Computed values

According to LAK on r²SCAN geometries, an O atom (bonded to 2 In, 1 Ga and 1 Zn; 2.91 Å from the defect) at an O vacancy (charge 0; the missing O was bonded to 3 In; nearest metals In at 1.7 Å, In at 1.8 Å, In at 2.1 Å, Zn at 3.1 Å and In at 3.2 Å) in glassy InGaZnO<sub>4</sub> (remark: such values missed their lab check; a learned potential made the glass) has a NQCC C_Q for ¹⁷O of 1.78 MHz.
According to harmonic transition-state theory on RPBE//rev-vdW-DF2, the surface reaction SiCl<sub>2</sub>_ads → SiCl_ads + Cl_ads on Rh(111) with 7.9 × 10¹⁴ cm⁻² of preadsorbed CO (1.01 nm² cell) (remark: any barrier to entering the layer is left out) has a log10 of the reactive sticking coefficient at 300 °C, neglecting site blocking by the layer of 0.0.
According to DFT (r2SCAN), wurtzite-structure AlN containing 25 at.% strontium and 25 at.% hafnium relative to total cations (stress-free, one quasi-random Al24Sr12Hf12N48 cell) (remark: the same calculation in HSE06 missed its lab check) has a calculated E<sub>g</sub> (counting any defect levels) of 1.8 eV.
According to ωB97M-V/SMD//B3LYP-D4, the first intermediate in the aqueous cleavage of the B-O bond of B(OH)2-OB(OH)2 (a cluster model of B2O3) by acid hydrolysis with H3O⁺ (3 further explicit waters, etchant at 1 mol/L, associative path; at this point: adduct) has a WBI(B–O_leaving) of 0.79, an IAO-derived charge of the boron center of 0.92 e and a charge of the departing O atom in the intrinsic atomic orbital basis of -0.75 e.
At the optB88-vdW//rev-vdW-DF2 level, the step in which adsorbed CH<sub>3</sub> and adsorbed O react to give adsorbed CH<sub>2</sub> and adsorbed OH on Ru(10-11) (remark: the same calculation in rev-vdW-DF2 missed its lab check) shows an activation barrier with respect to the separately adsorbed reactants of 1.40 eV.
At the transition-state theory on r²SCAN+rVV10 level, the reaction Mo(NtBu)2(NMe2)2 → Mo(NtBu)(NMe2)2* + NtBu* (Mo(NtBu)2(NMe2)2 = bis(tert-butylimido)bis(dimethylamido)molybdenum) at a full inhibitor layer of butanethiol (bound by BuSH → C4H9S* + ½ H2; 5.9 per nm²) on pristine Mo(110) (1.54 nm² cell, gas at 10 Pa) (remark: not checked against measurements; a surface atom is drawn up, over an unknown barrier; from a constrained structure, not a true saddle; the final products' energy is unknown; the top may be a constrained point on the way into the layer; with estimated vibrations) shows a log10(net TOF / s⁻¹) at 150 °C, without competing reactions of -104.5, a log10(net TOF / s⁻¹) at 250 °C, without competing reactions of -85.7 and a log10(net TOF / s⁻¹) at 350 °C, without competing reactions of -73.0.
At the harmonic transition-state theory on RPBE//rev-vdW-DF2 level, Ru(C2H5)F4* dissociation to RuF4* + C2H5* on RuAl(100)-Al (remark: only an estimate, as no saddle converged) shows a decadic logarithm of the forward rate coefficient in s⁻¹ at 200 °C of -4.1, a decadic logarithm of the forward rate coefficient in s⁻¹ at 300 °C of -1.0, a decadic logarithm of the forward rate coefficient in s⁻¹ at 400 °C of 1.3 and a log10 of the site-normalized backward rate constant in s⁻¹ at unit coverages, 300 °C of -2.9.
According to HSE06 on r²SCAN geometries, an O atom (bonded to 1 In and 2 Ga; 1.92 Å from the defect) at interstitial H (charge -1; as a hydroxyl; nearest metals Ga at 2.5 Å, In at 2.6 Å, Ga at 2.6 Å, In at 2.8 Å and Ga at 2.9 Å) in amorphous In-Ga mixed oxide with a molar In-to-Ga ratio of 1:2 (remark: such values missed their lab check; a learned potential made the glass; metals trap two of the electrons, and in HSE06 such forms are almost never as stable as charge +1; includes a lasting rearrangement of the glass) has a NQCC C_Q for ¹⁷O of 4.73 MHz.
According to DFT-LDA, polar orthorhombic (Pca21) HfO2 with B on 12.5% of the cation sites and compensating vacancies on 3.12% of the O sites (stress-free, one quasi-random Hf28B4O62 cell, uniform polarization reversal through the tetragonal structure) (remark: not checked against measurements; the tetragonal structure is no minimum here, so the path may pass by others) has a ferroelectric switching barrier of 107.8 meV per formula unit, a relative energy of the reversed state (initial state = 0, dopants not redistributed) of 17.6 meV per formula unit and a spontaneous polarization P<sub>s</sub> (half the switched charge along c) of 44.6 μC/cm2.
According to LAK, η-TiNi3 [P63/mmc] (r2SCAN structure) has a ρ₀λ product along a (constant mean free path approximation) of 73.6 ×10⁻¹⁶ Ω m², a ρ₀λ product along c (constant mean free path approximation) of 39.4 ×10⁻¹⁶ Ω m² and a product of bulk resistivity and electron mean free path ρ<sub>0λ</sub> (constant λ, conductivity averaged over directions) of 57.1 ×10⁻¹⁶ Ω m².
According to r²SCAN+rVV10, Pd single atom + V_S(top) + V_S(bottom), nearest pair, in free-standing 1T-HfS<sub>2</sub> monolayer (where it lands) (remark: this method missed its lab check) has a distance from the sheet's mid-plane of 1.55 Å.
According to DFT (r2SCAN), an O vacancy with added 2 H near the interface of amorphous SiO2 on amorphous InGaZnO4 (model 2) (6.6 Å into the amorphous InGaZnO4 from interface 1) (remark: one site in one model; the passivant doesn't stay bonded at the defect; this method missed its lab check) has an O-H bond distance, charge state +4 of 1.007 Å, an ω<sub>e</sub> of the O-H stretch, charge state +4 of 2868 1/cm, a fundamental O-H stretch frequency (anharmonic), charge state +4 of 2364 1/cm, a harmonic ν(O-D) at q = +4 of 2088 1/cm and an anharmonic ν(O-D), q = +4 of 1832 1/cm.
According to optB88-vdW//rev-vdW-DF2, the reaction Ti(N(CH3)2)3Cp(g) + 3 AlH3(N(CH3)3)(g) → Al3Ti(s) + 3 N(CH3)3(g) + 3 CH3NCH2(g) + 3/2 C2H4(g) + 3/2 H2(g) + 2 CH4(g) (remark: this method missed its lab check, putting depositions too far uphill) has a reaction energy without zero-point or thermal corrections of 2.64 eV, a ΔG<sub>rxn</sub> (200 °C, each gas at 1 bar) of -2.17 eV, a ΔG<sub>rxn</sub> (300 °C, each gas at 1 bar) of -3.16 eV and a ΔG<sub>rxn</sub> (400 °C, each gas at 1 bar) of -4.15 eV.
At the LC-ωPBE-D3(BJ)/SMD//B3LYP-D4 level, the aqueous cleavage of the Ga-As bond of Ga(OH)2(H2O)-AsH2 (a cluster model of GaAs) by water (no further explicit waters, etchant at 1 mol/L, hydrolysis) (remark: this method missed its lab check; the change with temperature is unreliable; the metal has fewer neighbors than in many solids, so may react far more easily than its film; the metal may hold too few waters; ωB97M-V's barriers on metals are below measured ones) shows a per-bond log10 TST rate (rate in s⁻¹) in water alone at T = 80 °C of -0.4 and a per-bond log10 TST rate (rate in s⁻¹) in water alone at T = 160 °C of 1.1.
According to ωB97M-V/SMD//B3LYP-D4, the first transition state in the aqueous oxidation of the Si-Si bond of SiH2(OH)-Si(SiH3)3 (a cluster model of silicon) by peracetic acid (3 further explicit waters, etchant at 1 mol/L, multistep oxidation; at this point: Si-O forms and H transfer) has a bond order (Wiberg) of the Si–Si linkage to the departing fragment of 0.91, an IAO-derived charge of the silicon center of 0.91 e, a charge of the departing Si atom in the intrinsic atomic orbital basis of -0.23 e and a Wiberg index of the developing Si···O bond of 0.21.
According to r²SCAN+rVV10//rev-vdW-DF2, CH3N(CH)CH2 adsorbed on Ir(111) (remark: the same calculation in rev-vdW-DF2 missed its lab check) has an E<sub>f</sub> [CH<sub>4</sub>(g)/NH<sub>3</sub>(g)/H<sub>2</sub>(g) reference] of 2.20 eV.